With ωB97X-D3(BJ), we obtain for gaseous AlCl2(OtBu) (name: (tert-butoxo)dichloroaluminium) a zero-point energy of 3.549 eV. Calculations on gaseous Ti(CF3)Cl3⁺ (doublet, rearranged, cation of: trichloro(trifluoromethyl)titanium) with ωB97X-D3(BJ) yield a zero-point energy of 0.469 eV, a lowest harmonic wavenumber of 27 cm-1 and a highest harmonic wavenumber of 1412 cm-1. With ωB97X-D3(BJ), we obtain for gaseous GeH(vinyl) (name: hydrido(vinyl)germanium) a zero-point energy of 1.313 eV, a lowest harmonic wavenumber of 133 cm-1 and a highest harmonic wavenumber of 3207 cm-1. With ωB97X-D3(BJ), we obtain for gaseous ZrF2(NH2)⁻ (singlet, anion of: amidodifluorozirconium) a zero-point energy of 0.725 eV, a lowest harmonic wavenumber of 95 cm-1 and a highest harmonic wavenumber of 3655 cm-1.